r²SCAN+U gives CaCo$_2$P$_2$O$_8$ [P$\bar{1}$] a d$_{NN}$(P–O) of 1.51 Å, a d$_{NN}$(Co–O) of 1.94 Å and a d$_{NN}$(Ca–O) of 2.33 Å.
DFT-r2SCAN predicts that Rh8PdPt2 [C2/m] has a shortest Rh–Rh distance of 2.64 Å, a d$_{NN}$(Rh–Pt) of 2.69 Å and a d$_{NN}$(Rh–Pd) of 2.70 Å.
DFT-r2SCAN gives Rh$_4$Ta$_3$LiSb$_4$ [I$\bar{4}$2m] a d$_{NN}$(Rh–Sb) of 2.60 Å, a d$_{NN}$(Ta–Rh) of 2.60 Å and a d$_{NN}$(Li–Rh) of 2.82 Å.
DFT-r2SCAN gives BiInPd$_4$ [C2/m] a d$_{NN}$(Pd–In) of 2.76 Å and a d$_{NN}$(Pd–Bi) of 2.80 Å.
DFT-r2SCAN gives GaCu$_3$Pd$_4$ [I4/mmm] a d$_{NN}$(Pd–Cu) of 2.58 Å and a d$_{NN}$(Pd–Ga) of 2.59 Å.
DFT-r2SCAN predicts that ZnPdLa$_6$ [I4/mmm] has a d$_{NN}$(La–Pd) of 3.22 Å, a d$_{NN}$(La–Zn) of 3.22 Å and a shortest La–La distance of 3.60 Å.
DFT-r2SCAN predicts that AlPdLa [Pbcm] has a d$_{NN}$(Pd–Al) of 2.68 Å and a d$_{NN}$(La–Pd) of 3.03 Å.
DFT-r2SCAN predicts that MnTl$_3$O$_6$ [R$\bar{3}$] has a d$_{NN}$(Mn–O) of 1.92 Å and a d$_{NN}$(Tl–O) of 2.22 Å.